binary-encounter-Bethe (BEB) theory on G0W0 levels//ωB97X-D3(BJ) run on gaseous MoF, name: molybdenum monofluoride (remark: not checked against measurements) finished: maximum total electron ionization cross section σ_max = 7.57 Å², electron energy at the peak of the ionisation cross section = 76 eV
binary-encounter-Bethe (BEB) theory on G0W0 levels//ωB97X-D3(BJ) run on gaseous Hf(NEtMe), name: (ethylmethylamido)hafnium (remark: not checked against measurements) finished: maximum total electron ionization cross section σ_max = 18.8 Å², electron energy at the peak of the ionisation cross section = 62 eV
binary-encounter-Bethe (BEB) theory on G0W0 levels//ωB97X-D3(BJ) run on gaseous SiMe2(OSiMe3)2, name: octamethyltrisiloxane (remark: this method missed its lab check) finished: maximum total electron ionization cross section σ_max = 38.4 Å²
binary-encounter-Bethe (BEB) theory on G0W0 levels//ωB97X-D3(BJ) run on gaseous Co(CF3)(CO)4, name: tetracarbonyl(trifluoromethyl)cobalt (remark: not checked against measurements) finished: maximum total electron ionization cross section σ_max = 20.2 Å², electron energy at the peak of the ionisation cross section = 107 eV